Simulation summary

Compound  Symmetry  System  Functional  Remark  Result
Sr2ZnSbN  P21/m  holes  r²SCAN + SOC  The undoped crystal's own electrons and holes change the coefficient by 10 μV/K or more up to 10¹⁹ per cm³ at 900 K, and the second set's often at heavier doping and lower temperature too. Those values hang on the gap, and on giving electrons and holes the same relaxation time. r2SCAN usually makes a gap too narrow. HSE06 gives these bands a gap of 1.00 eV  absolute Seebeck coefficient S(T = 300 K) at doping level N = 1e+18 cm⁻³ 395 uV/K; absolute Seebeck coefficient S(T = 300 K) at doping level N = 1e+19 cm⁻³ 207 uV/K; absolute Seebeck coefficient S(T = 300 K) at doping level N = 1e+20 cm⁻³ 75 uV/K
Na2Ca2(CO3)3  Amm2  electron carriers  r²SCAN + SOC  -  absolute Seebeck coefficient S(T = 900 K) at doping level N = 1e+18 cm⁻³ -602 uV/K; absolute Seebeck coefficient S(T = 900 K) at doping level N = 1e+19 cm⁻³ -404 uV/K; absolute Seebeck coefficient S(T = 900 K) at doping level N = 1e+20 cm⁻³ -214 uV/K; absolute Seebeck coefficient S(T = 900 K) at doping level N = 1e+21 cm⁻³ -69 uV/K
usovite-type Ba2CaCuCr2F14  -  temperature: 300 K  r²SCAN+U  -  cutoff frequency for 50% of the phonon heat transport 42 cm^-1; cutoff frequency for 90% of the phonon heat transport 183 cm^-1
KHf2(AsO4)3  R-3c  -  DFT (r2SCAN)  has imaginary modes; without LO-TO splitting  highest Γ-point phonon frequency 1019 cm^-1